First-principles data

BaSr2Cu in R-3m, (11-20) surface, 10.9 Å film | DFT-HSE06 (remark: doubtful: it includes the strain energy of another functional's geometry) | surface energy 0.42 J/m2
TaW2Mo in Immm | DFT-r2SCAN | density of states within about 0.4 eV of the Fermi level 0.412 states/eV per atom
Cu₂NiSnO₄ in P2/m | DFT (LDA) | largest spin moment on one atom 1.467 μB
HfTaC₂ in P4/nmm, (110) surface plane, 11.3 Å film | DFT (LDA) | computed band gap 0.00 eV
MgY₄Zn₂Al in R3̄m | HSEsol | density of states within about 0.2 eV of the Fermi level 0.709 states/eV per atom
Al₂C in P6₃/mmc, (101̄0) surface plane, 13.5 Å film | DFT-r2SCAN | density of states within about 0.2 eV of the Fermi level 0.047 states/eV per atom
Li₂MgSi in F4̄3m, neutral vacancy on the Li sublattice (V_{Li}) (next to 4 Li and 4 Mg), 64-atom cell | LAK (remark: doubtful) | net spin moment of the cell 1 μB
V₄MoCr₃ in Pmmm, neutral antisite Cr on the Mo sublattice (Cr_{Mo}), 32-atom cell | DFT-PBEsol | density of states within about 0.4 eV of the Fermi level 0.986 states/eV per atom
B3N2P in I-4m2, (100) surface, 5.5 Å film | DFT-HSE06 | computed band gap 1.00 eV
Fe₅NiAl₆ in Cmmm, (010) surface plane, 12.1 Å film | MS-PBEl (remark: doubtful: it includes the strain energy of another functional's geometry) | surface energy 2.08 J/m2
CuAgZnZrSe₄ in C2 | MN15 | onset of strong absorption (10 per μm) 4.196 eV | reflectance at 589 nm 20.75 % | refractive index at 589 nm 2.674 | extinction coefficient at 589 nm 0.000 | refractive index at 193 nm 2.246 | extinction coefficient at 193 nm 1.933
Mg₂Au₉Ag in P4/mmm, Cd atom occupying a Mg lattice site (Cd_{Mg}), 1 in 4 | rev-vdW-DF2 (remark: doubtful: it includes the strain energy of another functional's geometry) | substitution energy 1.15 eV